SiHOCH(CH<sub>3</sub>)<sub>2</sub>_ads → SiOCH(CH<sub>3</sub>)<sub>2</sub>_ads + H_ads on silicon-terminated TiSi<sub>2</sub>(111) with the C54 structure was studied in harmonic transition-state theory on r2SCAN+rVV10//rev-vdW-DF2 (remark: the same calculation in rev-vdW-DF2 missed its lab check on barriers), where its base-10 logarithm of the forward reaction rate constant in s⁻¹ at 200 °C equals 6.6, its base-10 logarithm of the forward reaction rate constant in s⁻¹ at 300 °C equals 7.8, its base-10 logarithm of the forward reaction rate constant in s⁻¹ at 400 °C equals 8.6 and its log10 of the site-normalized backward rate constant in s⁻¹ at unit coverages, 300 °C equals 9.2. the reaction Rh(cod)(Cp)* → Rh(Cp)* + cod* on Rh(111) precovered with 5.1 O per nm² (1.57 nm² cell, cod: 1,5-cyclooctadiene) was studied in harmonic transition-state theory on r2SCAN+rVV10//rev-vdW-DF2 (remark: the same calculation in rev-vdW-DF2 missed its lab check on clean surfaces' barriers; DFT didn't follow the whole path; the slab's lower magnetic state isn't used; may be too fast, as any rise to the separated fragments isn't counted), where its base-10 logarithm of the forward reaction rate constant in s⁻¹ at 200 °C equals -6.2, its base-10 logarithm of the forward reaction rate constant in s⁻¹ at 300 °C equals -2.9 and its base-10 logarithm of the forward reaction rate constant in s⁻¹ at 400 °C equals -0.6. the decomposition of surface-bound SiCl<sub>2</sub> to surface-bound SiCl and Cl on Mo(110) with 14.3 coadsorbed Si atoms per nm² (1.12 nm² cell) was studied in harmonic transition-state theory on optB88-vdW//rev-vdW-DF2 (remark: the same calculation in rev-vdW-DF2 missed its lab check on clean surfaces' barriers; the surface itself rearranges; the layer rearranges into a higher form than its reference, and a lower one may exist), where its base-10 logarithm of the forward reaction rate constant in s⁻¹ at 200 °C equals 4.7, its base-10 logarithm of the forward reaction rate constant in s⁻¹ at 300 °C equals 6.1 and its base-10 logarithm of the forward reaction rate constant in s⁻¹ at 400 °C equals 7.1. Within harmonic transition-state theory on r2SCAN+rVV10//rev-vdW-DF2, chlorine transfer from adsorbed SiCl<sub>3</sub>N(C(CH<sub>3</sub>)(NCH<sub>3</sub>))(CH<sub>3</sub>) to the Co/Si-terminated CoSi(100) surface leaving adsorbed SiCl<sub>2</sub>N(C(CH<sub>3</sub>)(NCH<sub>3</sub>))(CH<sub>3</sub>) (remark: the same calculation in rev-vdW-DF2 missed its lab check on barriers; a lower, chelated state may have been missed; DFT didn't follow the whole path; the slab's lower magnetic state isn't used) is found to have a base-10 logarithm of the forward reaction rate constant in s⁻¹ at 200 °C of 9.7, a base-10 logarithm of the forward reaction rate constant in s⁻¹ at 300 °C of 10.2 and a base-10 logarithm of the forward reaction rate constant in s⁻¹ at 400 °C of 10.5. Within harmonic transition-state theory on r2SCAN+rVV10//rev-vdW-DF2, the decomposition of surface-bound CH<sub>2</sub>C(O)CHC(O)CHO to surface-bound CH<sub>2</sub>C(O)CHC(O)CO and hydrogen adatom on Cu(111) (remark: the same calculation in rev-vdW-DF2 missed its lab check on barriers) is found to have a base-10 logarithm of the forward reaction rate constant in s⁻¹ at 200 °C of 3.3, a base-10 logarithm of the forward reaction rate constant in s⁻¹ at 300 °C of 5.0, a base-10 logarithm of the forward reaction rate constant in s⁻¹ at 400 °C of 6.3 and a log10 of the site-normalized backward rate constant in s⁻¹ at unit coverages, 300 °C of 9.6. the reaction chain-C6* → CCCC* + C2* on Al-terminated θ-CuAl2(001) (chain-C6: a chain of bare carbon atoms) was studied in harmonic transition-state theory on RPBE//rev-vdW-DF2 (remark: the surface itself rearranges), where its base-10 logarithm of the forward reaction rate constant in s⁻¹ at 200 °C equals -5.0, its base-10 logarithm of the forward reaction rate constant in s⁻¹ at 300 °C equals -1.9, its base-10 logarithm of the forward reaction rate constant in s⁻¹ at 400 °C equals 0.3 and its log10 of the site-normalized backward rate constant in s⁻¹ at unit coverages, 300 °C equals 2.4. the reaction Al(EtCp)(CH3)2* → Al(CH3)2* + (EtCp)* on Al/Ir-terminated IrAl(110) was studied in harmonic transition-state theory on optB88-vdW//rev-vdW-DF2 (remark: the same calculation in rev-vdW-DF2 missed its lab check on barriers), where its base-10 logarithm of the forward reaction rate constant in s⁻¹ at 200 °C equals 8.9, its base-10 logarithm of the forward reaction rate constant in s⁻¹ at 300 °C equals 9.7, its base-10 logarithm of the forward reaction rate constant in s⁻¹ at 400 °C equals 10.3, its log10 of the site-normalized backward rate constant in s⁻¹ at unit coverages, 300 °C equals 8.3 and its log10 of the reactive sticking coefficient at 300 °C equals 0.0. the Al(CH3)Cl2* fragmentation step giving AlCl2* + CH3* on an Ni(111) slab was studied in harmonic transition-state theory on optB88-vdW//rev-vdW-DF2 (remark: the same calculation in rev-vdW-DF2 missed its lab check on barriers; a bond is so stretched that an adsorbate may be little more than its pieces; no saddle, as the path falls straight to the products), where its base-10 logarithm of the forward reaction rate constant in s⁻¹ at 200 °C equals 9.4, its base-10 logarithm of the forward reaction rate constant in s⁻¹ at 300 °C equals 9.8 and its base-10 logarithm of the forward reaction rate constant in s⁻¹ at 400 °C equals 10.1. the reaction (CH3)2NNH2* → N(CH3)2* + NH2* on Ir(111) was studied in harmonic transition-state theory on rev-vdW-DF2 (remark: this method missed its lab check on barriers), where its base-10 logarithm of the forward reaction rate constant in s⁻¹ at 200 °C equals 11.5, its base-10 logarithm of the forward reaction rate constant in s⁻¹ at 300 °C equals 11.8, its base-10 logarithm of the forward reaction rate constant in s⁻¹ at 400 °C equals 12.0, its log10 of the site-normalized backward rate constant in s⁻¹ at unit coverages, 300 °C equals 3.3 and its log10 of the reactive sticking coefficient at 300 °C equals 0.0. surface decomposition of CHNH* to HCN* + H* on the Si termination of tetragonal-phase WSi<sub>2</sub>(112) was studied in harmonic transition-state theory on optB88-vdW//rev-vdW-DF2 (remark: the same calculation in rev-vdW-DF2 missed its lab check on barriers), where its base-10 logarithm of the forward reaction rate constant in s⁻¹ at 200 °C equals 4.0, its base-10 logarithm of the forward reaction rate constant in s⁻¹ at 300 °C equals 5.6 and its base-10 logarithm of the forward reaction rate constant in s⁻¹ at 400 °C equals 6.7. Within harmonic transition-state theory on r2SCAN+rVV10//rev-vdW-DF2, the reaction Ru(EtCp)(dmpd)* → Ru(CH3C(CH2)CHC(CH2)CH2)(EtCp)* + H* on Ru(10-15) (dmpd: 2,4-dimethylpentadienyl) (remark: the same calculation in rev-vdW-DF2 missed its lab check on barriers; the barrier may be far too high, as the path may not begin at the reactant's lowest pose) is found to have a base-10 logarithm of the forward reaction rate constant in s⁻¹ at 200 °C of 2.6, a base-10 logarithm of the forward reaction rate constant in s⁻¹ at 300 °C of 4.5, a base-10 logarithm of the forward reaction rate constant in s⁻¹ at 400 °C of 5.7, a log10 of the site-normalized backward rate constant in s⁻¹ at unit coverages, 300 °C of -9.0 and a log10 of the reactive sticking coefficient at 300 °C of 0.0. the reaction CH3O* → HCHO* + H* on Si-terminated CoSi2(111) was studied in harmonic transition-state theory on optB88-vdW//rev-vdW-DF2 (remark: the same calculation in rev-vdW-DF2 missed its lab check on barriers), where its base-10 logarithm of the forward reaction rate constant in s⁻¹ at 200 °C equals -0.5, its base-10 logarithm of the forward reaction rate constant in s⁻¹ at 300 °C equals 1.6, its base-10 logarithm of the forward reaction rate constant in s⁻¹ at 400 °C equals 3.1 and its log10 of the site-normalized backward rate constant in s⁻¹ at unit coverages, 300 °C equals 6.8.